First-principles data

| Formula | Functional | Remark | Result |
|---|---|---|---|
| Be(0001) on Sc-ended ScB2(0001) (aluminium diboride structure) | r2SCAN+rVV10 | - | interfacial work of separation 3.44 J/m2; metal–substrate work of adhesion W_a (not exceeding 2σ_metal) 3.44 J/m2; contact angle 44 °; separation between the metal and substrate slabs 2.39 Å |
| interface between crystalline CdTi and amorphous Al2O3 | r2SCAN with HSE06 band edges | a learned potential made the glass; doubtful | p-type SBH 4.746 eV |